First-principles data

With r2SCAN meta-GGA, we obtain for Co5Si3 (cobalt silicide) (#193) a density of 7.20 g/cm^3, a signed distance to the hull of all other phases (positive above) of 47 meV per atom, a cohesive energy of the solid of 5.02 eV/atom and a DOS(EF) of 0.59 per eV per atom. With r²SCAN+rVV10, we obtain for GeSiTe3 (#162) a density of 5.54 g/cm^3, a signed distance to the hull of all other phases (positive above) of 10 meV per atom, a cohesive energy of the solid of 3.34 eV/atom and a DOS(EF) of 0.46 per eV per atom.